First-principles data

gallium(III) antimonide, defect pair of interstitial H and Zn replacing Ga (Hᵢ–Zn_Ga), 0 charge state, C_3v configuration by RPBE at r2SCAN's lattice => bond length H-Sb (at the defect, 64-site cell, one k-point) 1.760 Å